DFT results

crystal	symmetry	system	theory	remark	net magnetization [μ_B/atom]
InFe2Ti	P4/mmm	-	HSE06	doubtful	1.07
RbIn2TiCl6	R3	-0.75% biaxial strain in the (0001) plane	PBEsol	-	0.10